First-principles data

Crystal  System  Method  Remark  Free energy of adsorption with harmonic vibrational contributions at 200 °C and 10 Pa [eV]  Free energy of adsorption with harmonic vibrational contributions at 300 °C and 10 Pa [eV]  Free energy of adsorption with harmonic vibrational contributions at 400 °C and 10 Pa [eV]
AlHF2* on Al-terminated NiAl(100)  -  r2SCAN+rVV10//rev-vdW-DF2  the same calculation in rev-vdW-DF2 missed its lab check on binding energies  -1.58  -1.32  -1.06
CH2CHCHCO on Al/Ru-terminated RuAl(110)  -  r2SCAN+rVV10//rev-vdW-DF2  the same calculation in rev-vdW-DF2 missed its lab check on binding energies; the slab's lower magnetic state isn't used  -1.73  -1.42  -1.11
ZrF3 on Al-terminated D0₂₃-ZrAl3(110)  -  optB88-vdW//rev-vdW-DF2  the same calculation in rev-vdW-DF2 missed its lab check on binding energies  -1.34  -1.06  -0.79
PF3* on Al-terminated Ni2Al3(10-11)  -  rev-vdW-DF2  this method missed its lab check on binding energies; an adsorbate has partly split; some starts fell apart, so it may be short-lived  -0.61  -0.37  -0.13
Cu(Me-amd) adsorbed on Al/Cu-terminated η2-CuAl(001) (axes b < c < a)  Me-amd: N,N'-dimethylacetamidinate  rev-vdW-DF2  this method missed its lab check on binding energies  -2.89  -2.57  -2.25
CH3CH(CH3)NCHCH3 adsorbed on Ni/Si-terminated NiSi(010) (axes b < a < c)  -  optB88-vdW//rev-vdW-DF2  the same calculation in rev-vdW-DF2 missed its lab check on binding energies  -0.74  -0.44  -0.14